Calculated properties

With r2SCAN+rVV10, we obtain for Ca2 N1 Zn1 [No. 63] a mean atomic volume of 20.0 Å³ per atom. Calculations on Ni1 Pb1 Y1 [No. 62] with r2SCAN yield a mean atomic volume of 21.1 Å³ per atom. Calculations on Tl2Ca2O3 [R-3m] with HSE06 yield a heat of formation of -1.93 eV atom⁻¹. Calculations on As2 Au2 K3 Na1 [No. 12] with r2SCAN+rVV10 yield a magnetic moment per atom of 0.00 μB/atom. Calculations on Al1 I3 Li2 Te1 [No. 8] with r2SCAN+rVV10 yield a static relative permittivity of 5.8. With PBEsol, we obtain for HfH [P42/mmc] a line resistivity at 8 nm linewidth and 300 K (square cross-section) of 21.0 μΩ-cm. With r2SCAN, we obtain for Al1 B1 S3 [No. 9] (remark: without LO-TO splitting) a maximum zone-center phonon frequency (no LO-TO splitting) of 736 cm⁻¹. With PBEsol, we obtain for Li19 Nb3 Ru2 Te6 [No. 99] a mean atomic volume of 20.2 Å³ per atom.